MgAg2Zn in Fm-3m | DFT (LDA) | mean density of states in a window of roughly ±0.2 eV centred on EF 0.250 states/eV per atom | mean Fermi velocity ⟨vF⟩ 13.67 10⁵ m/s | G_Hill 29.85 GPa | polycrystalline Young's modulus (Hill) 81.78 GPa | elastic stiffness constant C11 115.9 GPa | elastic stiffness constant C12 99.32 GPa
Na3AsSe4 in No. 217 | ωB97X | computed min. direct gap 6.305 eV
InGaAl2P4 in Amm2 | DD-RSH-CAM | computed band-gap energy 2.24 eV
Ba2SrTl2AsP3 in No. 8, on the lattice of Ba2SrIn2AsP3 | DFT-HSE06 | computed band-gap energy 0.45 eV
YB in No. 11 | DFT-r2SCAN | computed band-gap energy 0.00 eV
K2TlTaSe4 in I-42m, on the lattice of Rb2TlTaSe4 | DFT-HSE06 | computed band-gap energy 3.02 eV
Heusler YPd2Sn, at 7.5 GPa | PBEsol+SOC | computed band-gap energy 0.00 eV [lab value: YPd2Sn (D0_3 (BiF3 type), Fm-3m) at ambient pressure: band gap 0 eV (a metal, no gap)]
WTlOBr4 in No. 12, +1.6% biaxial strain in the (100) plane, other dimensions held | v2-sregTM | mean density of states in a window of roughly ±0.2 eV centred on EF 0.903 states/eV per atom
In6Te3Se2S in No. 1 | HSE06+D3(BJ) (remark: doubtful: it relaxed to a cell whose proportions differ from the given one's by over 8%) | conduction-band effective mass 0.18 m_0
magnesium nitride in No. 167, -1% uniaxial strain along [0001] | DFT-r2SCAN | lowest optical phonon frequency at Γ (imaginary shown as negative) 231.2 cm⁻¹ | κl,avg (300 K) 16.90 W/mK | phonon thermal conductivity κph in the plane normal to c at room temperature 16.43 W/mK | c-axis lattice thermal conductivity at room temperature 17.83 W/mK | direction-averaged lattice contribution to the thermal conductivity at room temperature with every element isotopically pure 17.70 W/mK
Mo2Co3Cu in No. 166 | DFT-r2SCAN (remark: doubtful: the cells may be in different spin or electronic states, so their differences needn't come from the stated change) | B0 232 GPa
HgMg3S2Se2 in No. 25 | BLYP (remark: doubtful: it includes the strain energy of another functional's geometry) | E_form -1.13 eV per atom
Ba2Ti3MnAs4O2 in No. 69 | DFT-r2SCAN (remark: doubtful) | B0 76 GPa
IrRh3 in No. 47 | r2SCAN+SOC | E_form -0.02 eV per atom
HfAlSe in No. 129 | DFT-HSE06 (remark: without LO-TO splitting) | maximum zone-center phonon frequency (no LO-TO splitting) 395 cm⁻¹
Pb2Ag2SeTeF2 in No. 99 | PET-MAD-S 1.6 (machine-learned potential) | G_Hill 14.49 GPa | polycrystalline Young's modulus (Hill) 39.95 GPa | elastic stiffness constant C11 89.07 GPa | elastic stiffness constant C12 42.24 GPa | elastic stiffness constant C13 44.41 GPa | elastic stiffness constant C33 62.68 GPa
LiPtIn2 in Fm-3m | WC (remark: without LO-TO splitting) | maximum zone-center phonon frequency (no LO-TO splitting) 309 cm⁻¹
La4Al4SeS in No. 12 | r2SCAN+rVV10 | mean density of states in a window of roughly ±0.2 eV centred on EF 0.384 states/eV per atom
KRhTeSe in No. 160 | RPA@r2SCAN | energy of mixing ΔE_mix (reference states: KRhSe2 and KRhTe2, both in space group R-3m) 9.118 meV atom⁻¹
cadmium germanium nitride in No. 122 | PBEsol on HSE06 bands + spin-orbit coupling (remark: doubtful) | 300 K hole mobility along the crystallographic c axis 33.25 cm2/V·s
CaCuIn2 in No. 63 | r2SCAN+SOC | mean density of states in a window of roughly ±0.2 eV centred on EF 0.281 states/eV per atom
TaV2C2 in No. 166 | PET-OMAD-S (machine-learned potential) | B0 238 GPa
Au2In2CuSb in No. 160 | r2SCAN+SOC (remark: doubtful: it includes the strain energy of another functional's geometry) | E_form -0.10 eV per atom
KCuS in No. 63 | DFT-r2SCAN (remark: without LO-TO splitting) | maximum zone-center phonon frequency (no LO-TO splitting) 420 cm⁻¹
Pt3SeS3Te2 in P3m1, +1.2% biaxial strain in the (0001) plane | rVV10 | mean density of states in a window of roughly ±0.2 eV centred on EF 0.423 states/eV per atom | elastic strain energy 2.999 meV atom⁻¹ | ⟨σ∥⟩ (tension positive) 1.819 GPa
TaZrVN3 in No. 143, on the lattice of TaNbVN3 | DFT-r2SCAN | computed band-gap energy 0.00 eV
Ca2AgAu in No. 225 | DFT-r2SCAN | theoretical density 6.608 g/cm^3 | mean distance to the closest neighbouring atom 3.155 Å | unit-cell parameter a 7.287 Å | average Ag-site bond length (8 nearest neighbors) 3.155 Å
cubic perovskite strontium ferrate(IV) | DFT-PBEsol | mean density of states in a window of roughly ±0.4 eV centred on EF 0.240 states/eV per atom | spin polarisation in the vicinity of the Fermi level -33.45 % | largest atomic spin magnetic moment 2.676 μB [lab value: ordered moment 2.7 μB (cubic perovskite, for Fe, spiral order, near-stoichiometric oxygen)]
Rb2TlGaSe6 in Cm | DFT-r2SCAN | E_form -0.58 eV per atom
Y3Pd2Al in No. 123 | r2SCAN+SOC | E_form -0.76 eV per atom
NiCuSn4 in No. 123 | optB88-vdW | mean density of states in a window of roughly ±0.4 eV centred on EF 0.427 states/eV per atom
Na3Ag3Sb2 in No. 166, -1% uniaxial strain along [0001] | DFT-PBEsol | elastic strain energy 0.342 meV atom⁻¹ | stress along the uniaxial loading direction (positive for tension) -0.442 GPa